Computed values

DFT (r2SCAN) run on Ti4SnC2Se in P-6m2, pressure: 20 GPa finished: density of states within about 0.2 eV of the Fermi level = 0.370 states/eV per atom
DFT-PBEsol run on ordered In0.75Ga0.25As in I4/mmm, pressure: 2 GPa finished: density of states within about 0.2 eV of the Fermi level = 0.526 states/eV per atom
DFT (r2SCAN) run on Sc2Fe2CoAl in C2/m, biaxially strained by -1% in the (100) plane finished: density of states within about 0.2 eV of the Fermi level = 0.599 states/eV per atom, spin polarisation near the Fermi level = -4.61 %, largest spin moment on one atom = 2.186 μB
BEEF-vdW run on Cu3AgIn5 in I-4m2 finished: density of states within about 0.2 eV of the Fermi level = 0.323 states/eV per atom
DFT-PBEsol run on hexagonal Mn3Ga finished: density of states within about 0.2 eV of the Fermi level = 1.501 states/eV per atom, spin polarisation near the Fermi level = 62.22 %, largest spin moment on one atom = 1.023 μB; vs measured: ordered moment 2.4 μB (D0_19, for Mn)
AM05 run on AgSbTe2 in Cmmm, keeping the AuSbTe2 lattice finished: density of states within about 0.2 eV of the Fermi level = 0.408 states/eV per atom
hybrid DFT (HSE06) run on Mn4C2PSe in P-6m2 finished: density of states within about 0.2 eV of the Fermi level = 0.252 states/eV per atom, spin polarisation near the Fermi level = 69.49 %, largest spin moment on one atom = 4.039 μB
DFT (r2SCAN) run on Cu2CdGeSe2Te2 in Fmm2, ε_[100] = -2.4%, uniaxial finished: density of states within about 0.2 eV of the Fermi level = 0.025 states/eV per atom, energy relative to the unstrained cell = 3.158 meV/atom, uniaxial stress, positive in tension = -1.611 GPa
r²SCAN+D3(BJ)-ATM run on Zr5Al2B3 in R-3m, keeping the Zr5Al2C3 lattice finished: density of states within about 0.2 eV of the Fermi level = 0.711 states/eV per atom
hybrid DFT (HSE06) run on Y2Fe2In in Cmmm, biaxially strained by -1.6% in the (010) plane finished: density of states within about 0.2 eV of the Fermi level = 0.528 states/eV per atom, energy relative to the unstrained cell = 5.242 meV/atom, mean in-plane stress, positive in tension = -2.557 GPa
LAK run on Hf4Al3 in P6/mmm, biaxially strained by +4.5% in the (0001) plane finished: density of states within about 0.2 eV of the Fermi level = 0.355 states/eV per atom, energy relative to the unstrained cell = 65.50 meV/atom, mean in-plane stress, positive in tension = 10.96 GPa
BLYP run on CaYB2O6 in R-3 (remark: doubtful: the average over energy may be far from the value at the Fermi level itself, and can even change the other way) finished: density of states within about 0.2 eV of the Fermi level = 0.746 states/eV per atom
DFT (r2SCAN) run on CoSe in P42/mmc (remark: doubtful) finished: density of states within about 0.2 eV of the Fermi level = 0.992 states/eV per atom, mean Fermi velocity = 2.639 10⁵ m/s
DFT (r2SCAN) run on TaCu2 in Immm, on the lattice of VCu2 finished: density of states within about 0.2 eV of the Fermi level = 0.306 states/eV per atom, mean Fermi velocity = 5.789 10⁵ m/s
AM05+U run on AuCuO2 in R-3m finished: density of states within about 0.2 eV of the Fermi level = 0.442 states/eV per atom, mean Fermi velocity = 3.408 10⁵ m/s
TASK run on TiSTe in P3m1, +1.2% biaxial strain in the (0001) plane finished: density of states within about 0.2 eV of the Fermi level = 0.314 states/eV per atom